Calculations on Li<sub>2</sub>Ti<sub>4</sub>O<sub>9</sub> (lithium titanium oxide) (P-3c1) with r2SCAN+rVV10 yield a mass density of 3.89 g/cm³, an energy above the convex hull of competing phases of 5 meV/atom and a cohesive energy E<sub>c</sub> of 6.42 eV per atom. With r²SCAN, we obtain for CaLaGe<sub>3</sub> (calcium lanthanum germanide) (Cmcm) a mass density of 5.40 g/cm³, an energy above the convex hull of competing phases of 46 meV/atom, a cohesive energy E<sub>c</sub> of 4.25 eV per atom and an electronic density of states at the Fermi level N(E<sub>F</sub>) of 0.37 per eV per atom. Calculations on KV<sub>3</sub>O<sub>7</sub> (potassium vanadium oxide) (C2/m) with r²SCAN yield a mass density of 3.56 g/cm³, an energy above the convex hull of competing phases of 5 meV/atom and a cohesive energy E<sub>c</sub> of 5.76 eV per atom. Calculations on Zn3AlO4 (I-42m) with r²SCAN yield a mass density of 5.05 g/cm³, an energy above the convex hull of competing phases of 198 meV/atom, a cohesive energy E<sub>c</sub> of 4.29 eV per atom and an electronic density of states at the Fermi level N(E<sub>F</sub>) of 0.10 per eV per atom. With r2SCAN+rVV10, we obtain for Cu<sub>5</sub>Ge<sub>3</sub> (copper germanide) (P6<sub>3</sub>/mcm) a mass density of 8.03 g/cm³, an energy above the convex hull of competing phases of 212 meV/atom, a cohesive energy E<sub>c</sub> of 3.89 eV per atom and an electronic density of states at the Fermi level N(E<sub>F</sub>) of 0.37 per eV per atom. With r2SCAN+U, we obtain for Li4Fe3Ti3Sn2O16 (Cm) a mass density of 4.64 g/cm³ and an energy above the convex hull of competing phases of 32 meV/atom. With r²SCAN, we obtain for Mn<sub>10</sub>Ge<sub>3</sub>Si<sub>3</sub> (P-62m) a mass density of 6.65 g/cm³, an energy above the convex hull of competing phases of 13 meV/atom, a cohesive energy E<sub>c</sub> of 3.89 eV per atom and an electronic density of states at the Fermi level N(E<sub>F</sub>) of 0.37 per eV per atom. Calculations on As (P6<sub>3</sub>/mmc) with r2SCAN+D4 yield a mass density of 4.15 g/cm³ and an energy above the convex hull of competing phases of 40 meV/atom. Experimentally, As (gray arsenic (α), R-3m) has a density of 5.73 g/cm³. Calculations on LiDyOSe (P4/nmm) with r2SCAN+rVV10 yield a mass density of 6.59 g/cm³ and an energy above the convex hull of competing phases of 18 meV/atom. Calculations on the Sr-Cu-Ga compound Sr<sub>2</sub>CuGa (Amm2) with r²SCAN yield a mass density of 4.31 g/cm³, an energy above the convex hull of competing phases of 48 meV/atom, a cohesive energy E<sub>c</sub> of 2.83 eV per atom and an electronic density of states at the Fermi level N(E<sub>F</sub>) of 0.67 per eV per atom. Calculations on the In-Sn-Bi compound InSn<sub>4</sub>Bi (C2/m) with r²SCAN yield a mass density of 7.79 g/cm³, an energy above the convex hull of competing phases of 219 meV/atom, a cohesive energy E<sub>c</sub> of 2.76 eV per atom and an electronic density of states at the Fermi level N(E<sub>F</sub>) of 0.48 per eV per atom. With HSE06, we obtain for LiSmMo<sub>2</sub>O<sub>8</sub> (lithium samarium molybdenum oxide) (P1) a mass density of 5.11 g/cm³. With r²SCAN, we obtain for Gd<sub>2</sub>GeO<sub>5</sub> (P2<sub>1</sub>/c) a mass density of 7.10 g/cm³, an energy above the convex hull of competing phases of -5 meV/atom and a cohesive energy E<sub>c</sub> of 6.36 eV per atom. In the lab, Gd2GeO5 (P21/c) shows a density of 7.07 g/cm³. Calculations on Co5Ni (P-62m) with r²SCAN yield a mass density of 9.23 g/cm³, an energy above the convex hull of competing phases of 23 meV/atom, a cohesive energy E<sub>c</sub> of 4.71 eV per atom and an electronic density of states at the Fermi level N(E<sub>F</sub>) of 0.84 per eV per atom. With r²SCAN, we obtain for Ti<sub>3</sub>GeN (Cmcm) a mass density of 5.72 g/cm³, an energy above the convex hull of competing phases of -36 meV/atom, a cohesive energy E<sub>c</sub> of 5.80 eV per atom and an electronic density of states at the Fermi level N(E<sub>F</sub>) of 0.47 per eV per atom. With r2SCAN+rVV10, we obtain for W<sub>2</sub>O<sub>3</sub>I<sub>4</sub> (C2/m) a mass density of 6.42 g/cm³, an energy above the convex hull of competing phases of 41 meV/atom, a cohesive energy E<sub>c</sub> of 4.56 eV per atom and an electronic density of states at the Fermi level N(E<sub>F</sub>) of 0.34 per eV per atom. Calculations on Cd<sub>2</sub>Ga<sub>2</sub>O<sub>5</sub> (cadmium gallium oxide) (R3m) with r²SCAN yield a mass density of 6.55 g/cm³, an energy above the convex hull of competing phases of 176 meV/atom and a cohesive energy E<sub>c</sub> of 4.00 eV per atom. With r2SCANh, we obtain for SmK3Sb2O6 (P-3m1) a mass density of 4.39 g/cm³ and an energy above the convex hull of competing phases of -47 meV/atom. With r2SCAN+U, we obtain for Hg<sub>2</sub>Mn<sub>3</sub>O<sub>8</sub> (mercury manganese oxide) (C2/m) a mass density of 7.57 g/cm³ and an energy above the convex hull of competing phases of -6 meV/atom. Calculations on the Rh-Be compound RhBe<sub>2</sub> (Fddd) with r²SCAN yield a mass density of 6.73 g/cm³, an energy above the convex hull of competing phases of 84 meV/atom, a cohesive energy E<sub>c</sub> of 4.84 eV per atom and an electronic density of states at the Fermi level N(E<sub>F</sub>) of 0.37 per eV per atom. As measured, RhBe2 (phase not stated) has a density of 6.775 g/cm³ (X-ray density). With r²SCAN, we obtain for Tl3SiTe3 (P-1) a mass density of 6.93 g/cm³, an energy above the convex hull of competing phases of -27 meV/atom and a cohesive energy E<sub>c</sub> of 2.87 eV per atom. Experiment gives Tl3SiTe3 (P-1) a density of 7.37 g/cm³ (triclinic, X-ray density from lattice parameters). With r²SCAN, we obtain for langasite Ba<sub>3</sub>Fe<sub>3</sub>TaSi<sub>2</sub>O<sub>14</sub> a mass density of 5.17 g/cm³, an energy above the convex hull of competing phases of 0 meV/atom and a cohesive energy E<sub>c</sub> of 6.09 eV per atom. With r²SCAN, we obtain for MnGa2S4 (I-4) a mass density of 3.50 g/cm³, an energy above the convex hull of competing phases of -17 meV/atom and a cohesive energy E<sub>c</sub> of 3.87 eV per atom. As measured, MnGa2S4 (α, C2/c) has a density of 3.6 g/cm³ (X-ray density). Calculations on Ac4BiTe3 (I4/mmm) with r²SCAN yield a mass density of 8.08 g/cm³, an energy above the convex hull of competing phases of -3 meV/atom, a cohesive energy E<sub>c</sub> of 4.56 eV per atom and an electronic density of states at the Fermi level N(E<sub>F</sub>) of 0.51 per eV per atom. Calculations on In<sub>3</sub>Se<sub>2</sub>S<sub>2</sub> (R-3m) with r2SCAN+rVV10 yield a mass density of 5.67 g/cm³, an energy above the convex hull of competing phases of 44 meV/atom, a cohesive energy E<sub>c</sub> of 3.46 eV per atom and an electronic density of states at the Fermi level N(E<sub>F</sub>) of 0.14 per eV per atom. Calculations on ZrVO<sub>4</sub> (zirconium vanadium oxide) (C2/c) with r²SCAN yield a mass density of 5.47 g/cm³, an energy above the convex hull of competing phases of 12 meV/atom and a cohesive energy E<sub>c</sub> of 6.80 eV per atom. Calculations on BaLu<sub>2</sub>Te<sub>4</sub> (barium lutetium telluride) (Pnma) with r²SCAN yield a mass density of 6.85 g/cm³, an energy above the convex hull of competing phases of -34 meV/atom and a cohesive energy E<sub>c</sub> of 4.58 eV per atom. With r2SCAN+rVV10, we obtain for Cu<sub>2</sub>Al<sub>2</sub>Te<sub>3</sub>S (C2) a mass density of 5.04 g/cm³, an energy above the convex hull of competing phases of 33 meV/atom and a cohesive energy E<sub>c</sub> of 3.79 eV per atom. With r2SCAN+rVV10, we obtain for PbNb2O6 (C2/c) a mass density of 6.94 g/cm³, an energy above the convex hull of competing phases of -25 meV/atom and a cohesive energy E<sub>c</sub> of 6.40 eV per atom. As measured, PbNb2O6 (phase not stated) has a density of 6.6 g/cm³ (298 K). Calculations on Ta<sub>3</sub>AlC<sub>4</sub> (tantalum aluminum carbide) (Pm-3m) with r²SCAN yield a mass density of 11.87 g/cm³, an energy above the convex hull of competing phases of 101 meV/atom, a cohesive energy E<sub>c</sub> of 7.70 eV per atom and an electronic density of states at the Fermi level N(E<sub>F</sub>) of 0.21 per eV per atom. With r²SCAN, we obtain for Y2MnSi2 (C2/m) a mass density of 4.75 g/cm³, an energy above the convex hull of competing phases of -9 meV/atom, a cohesive energy E<sub>c</sub> of 4.94 eV per atom and an electronic density of states at the Fermi level N(E<sub>F</sub>) of 0.14 per eV per atom. With r²SCAN, we obtain for MnCo<sub>3</sub>Si<sub>4</sub> (manganese cobalt silicide) (R3) a mass density of 6.61 g/cm³, an energy above the convex hull of competing phases of 32 meV/atom and a cohesive energy E<sub>c</sub> of 4.93 eV per atom.